With r2SCAN+rVV10, we obtain for wz-Al0.75Sc0.25N with a cation-site La concentration of 12.5% (zero pressure, one Al30Sc12La6N48 SQS) (remark: this method missed its lab check) an optical dielectric constant normal to the c-axis of 5.47 and an ε_∞,∥ of 5.63. With ωB97M-V//ωB97X-D3(BJ), we obtain for the gas-phase dissociative electron attachment e⁻ + SiH3(CH2tBu) → SiH3 + CH2tBu⁻ (remark: not checked against measurements) a thermochemical threshold at 0 K of 3.56 eV. With unimolecular rate theory on r2SCAN-D4//PBE0-D3(BJ), we obtain for gaseous NbF3 (10 Pa in 100 Pa N2) (remark: the same calculation in ωB97M-V missed its lab check on main-group rates; a ground state's spin is unsure) a log10 of the upper limit to the total single-step unimolecular decomposition rate in s⁻¹ at 100 °C of -63.0, a log10 of the upper limit to the total single-step unimolecular decomposition rate in s⁻¹ at 200 °C of -46.9, a log10 of the upper limit to the total single-step unimolecular decomposition rate in s⁻¹ at 300 °C of -36.5 and a log10 of the upper limit to the total single-step unimolecular decomposition rate in s⁻¹ at 400 °C of -29.2. With PBEsol ΔSCF on r2SCAN+rVV10 geometries, we obtain for a Si atom (in C7H18NSi, which has no bond to the surface; bonded to N and 3 C) of reacted trimethyl(pyrrolidino)silane (turned into C7H18NSi (with H from the slab, with no bond to the surface)) on amorphous SiO2 with a surface OH density of 4.1 nm⁻² (adsorbed at an areal density of 0.69/nm²) (remark: its lab check passed, but had no case like this; one small patch, and a learned potential made the glass; the surface is metastable, as it has a lower form; other products may be lower) a Si 2p3/2 core ionization energy (relative to the vacuum level of the surface with no adsorbate, calibrated using one experimental peak) of 106.98 eV and a ΔE_B(Si 2p3/2) relative to the substrate line of -1.61 eV. Calculations on the gas-phase reaction Zr(N(CH3)2)4 → Zr(N(CH3)2)3(CH3N) + CH3 with optB88-vdW//PBE0-D3(BJ) (remark: not checked against measurements) yield a molar reaction enthalpy at 298 K of 317.3 kJ mol⁻¹. With PBE0-D3(BJ)//ωB97X-D3(BJ), we obtain for gaseous WOI2 (name: diiodooxotungsten) (remark: not checked against measurements; probably a little low, as the bonds to iodine come out too short) a vertical electron affinity EA_v of 1.88 eV and an E(neutral) − E(anion) at the anion's equilibrium geometry of 1.99 eV. Calculations on C (Fd-3m) (in compression along [111], other stresses relaxed) with r2SCAN meta-GGA yield a deformation energy (0.8% compressive strain) of 1.5 meV atom⁻¹, a deformation energy (2% compressive strain) of 9.2 meV atom⁻¹, a deformation energy (4% compressive strain) of 38.1 meV atom⁻¹, a deformation energy (6% compressive strain) of 89.0 meV atom⁻¹, a deformation energy (8% compressive strain) of 164.3 meV atom⁻¹ and a deformation energy (10% compressive strain) of 266.4 meV atom⁻¹. Calculations on (La,Al):ZrO2, tetragonal P42/nmc, 3.12% La plus 3.12% Al cation-site substitution with compensating vacancies on 1.56% of O sites (zero pressure, one Zr30LaAlO63 SQS) with r2SCAN+rVV10 yield a density of 6.013 g/cc and an effective infrared-active mode frequency of 219 cm⁻¹. Calculations on the reaction AlH(Me-amd)* → Al(Me-amd)* + H* on Al/Ir-terminated IrAl(110) (Me-amd: N,N'-dimethylacetamidinate) with rev-vdW-DF2 (remark: this method puts whole depositions too far uphill; a bond is so stretched that an adsorbate may be little more than its pieces) yield a reaction energy with each species adsorbed separately of -0.03 eV. Calculations on the reaction SiCl3I* → SiCl2I* + Cl* on Si-terminated tetragonal MoSi2(112) with RPBE//rev-vdW-DF2 (remark: not checked against measurements) yield a reaction energy with each species adsorbed separately of -1.40 eV. Calculations on GeH(GeH3)(OH)-H(aq) (prior to attack on the bond marked by the dash) with ωB97M-V/SMD//B3LYP-D4 yield a WBI of the Ge–H bond to the leaving group of 0.93, an IAO net charge q(Ge) of the central atom of 0.71 e, a partial charge on the leaving hydrogen from intrinsic atomic orbital analysis of -0.11 e, a HOMO level of -9.608 eV and an orbital energy of the possibly diffuse LUMO of 1.107 eV. Calculations on the aqueous reaction HF + H14Si9 (SMILES [SiH2]1[SiH]2[SiH2][SiH]3[SiH2][SiH]1[SiH2][SiH]3[SiH2]2) → H15FSi9 (SMILES F[SiH]1[SiH2][SiH]2[SiH2][SiH2][SiH2][SiH]([SiH2]1)[SiH2]2) (pure water as a continuum only, non-dissociated solutes at 1 mol/L) with PBE0-D3(BJ)/SMD//B3LYP-D4 (remark: checked against only a few measurements; the continuum hydrates HF too weakly) yield a reaction free energy at 25 °C of -53.1 kJ mol⁻¹. Calculations on the reaction Hf(NMe2)4 → C8H23HfN4* + H* (by C-H scission; Hf(NMe2)4 = tetrakis(dimethylamido)hafnium) at a full inhibitor layer of trimethylamine (bound by NMe3 → C3H8N* + ½ H2; 3.4 per nm²) on W (110), bare (10 Pa gas pressure, 1.48 nm² cell) with transition-state theory on rev-vdW-DF2//r2SCAN+rVV10 (remark: not checked against measurements; an unconfirmed saddle; assumes that the H is carried off; the inhibitors move aside, over an unknown barrier; with estimated vibrations) yield a log10 of the net rate per site in s⁻¹ at 150 °C, ignoring competing reactions of -11.1, a log10 of the net rate per site in s⁻¹ at 250 °C, ignoring competing reactions of -10.3 and a log10 of the net rate per site in s⁻¹ at 350 °C, ignoring competing reactions of -9.7. Calculations on perovskite CaHfO3 ((111) film at 0% biaxial strain, space group P21/c) with r2SCAN+rVV10 (remark: not checked against measurements) yield an energy of the strained cell relative to the stress-free cell of 11.0 meV per formula unit and a mean in-plane stress (positive for tension) of 1.6 GPa. Calculations on an O vacancy (charge +1; the missing O was bonded to 1 Ga and 2 Zn; nearest metals Ga at 1.7 Å, Zn at 2.1 Å, Zn at 2.4 Å, Ga at 3.2 Å and Ga at 3.4 Å) in non-crystalline InGaZnO4 with LAK on r2SCAN geometries (remark: not checked against measurements; a learned potential made the glass; it may ionize in a larger cell; this form is never the stable one in HSE06) yield a second-moment width √M_2 of the full In, Ga and H ESR hyperfine envelope of 90.1 mT, a standard deviation σ of the entire In, Ga and H hyperfine pattern in ESR after removing the nucleus with the largest contribution of 26.8 mT and an unpaired-spin participation ratio relative to the cell size (about 170 atoms) of 0.038. With PBEsol ΔSCF on r2SCAN+rVV10 geometries, we obtain for a surface Ru atom (bonded to H and 9 Ru; 1.3 Å below the adsorbate-free surface's top heavy atom) beside the adsorbed product of the step Ti(NMe2)4 → Ti(NMe2)3* + NMe2* on (0001) face of ruthenium with 25% of its hcp hollows filled by oxygen in a 2×2 superstructure (adsorbed at an areal density of 0.99/nm²) (remark: its lab check passed, but had no case like this; the product may have lower forms) a Ru 3d5/2 binding energy (referenced to the Fermi level, calibrated to one measured line) of 279.67 eV and a ΔE_B(Ru 3d5/2) relative to the substrate line of -0.32 eV. With RPBE//rev-vdW-DF2, we obtain for the reaction MoH2Cp2* → MoH2(cyclo[CCHCHCHCH])(Cp)* + H* on Si-terminated Mo3Si(110) (remark: this method puts whole depositions too far uphill) a reaction energy with each species adsorbed separately of -0.96 eV. Calculations on the 11-cation-layer free-standing (11-20) slab of hexagonal wurtzite ZnO (P63mc) (before adsorption) with r2SCAN+rVV10 (remark: this method missed its lab check) yield a Δd_1,2/d_bulk (cation layers counted from the surface, average of both surfaces) of -17.1 %, a Δd_2,3/d_bulk (cation layers counted from the surface, average of both surfaces) of 4.5 %, a Δd_3,4/d_bulk (cation layers counted from the surface, average of both surfaces) of -1.7 %, a Δd_4,5/d_bulk (cation layers counted from the surface, average of both surfaces) of 0.7 % and a Δd_5,6/d_bulk (cation layers counted from the surface, average of both surfaces) of -0.1 %. Calculations on gaseous HfCl3(NH2)⁺ (doublet, cation of: amidotrichlorohafnium) with ωB97X-D3(BJ) yield a ZPE of 0.744 eV, a lowest harmonic frequency of 61 cm⁻¹ and a maximum harmonic wavenumber ν̃_max of 3520 cm⁻¹. With DFT (PBEsol), we obtain for diffusion of N-site As via N vacancies in rock salt ZrN (Fm-3m) (path: the lowest for long-range travel) (remark: not checked against measurements) a migration barrier E_m of 3.57 eV. With PBEsol on r2SCAN geometries, we obtain for amorphous Hf41Si11N48 with one Hf atom replaced by Mo (mean of the per-site values) (remark: not checked against measurements; a learned potential made the glass) an E_sub with μ_Mo and μ_Hf set to the bulk elements of 2.76 eV. Calculations on Co(CO)2(NO)* dissociation into Co(CO)2* and NO* on the Co/Si-terminated CoSi(100) surface with rev-vdW-DF2 (remark: this method missed its lab check; no saddle was found on the path) yield an E_a along the proposed path (from the adsorbed reactant) of 0.24 eV. Calculations on Rh on Zr's site in monoclinic ZrO2 (P21/c) (net spin 1 μB at charge 0 and 0 μB at charge -1) with r2SCAN + one-dimensional multiphonon theory with HSE06 coupling (remark: the host also self-traps holes; other routes probably dominate; such values missed their lab check badly, and real capture can be far faster) yield a direct NMP hole capture cross section, 300 K, charge state -1 of 2.7e-16 cm². With r2SCAN+rVV10, we obtain for a complex of W-site vanadium and a neighboring hydrogen adatom in freestanding single-layer 2H-WS2 (remark: the same atoms are lower as another defect; such values missed their lab check) a (0/-) thermodynamic transition level above the valence band edge of 1.80 eV, a (0/-) thermodynamic transition level below the conduction band edge of 0.18 eV and a (0/-1) transition level referenced to vacuum of -4.16 eV.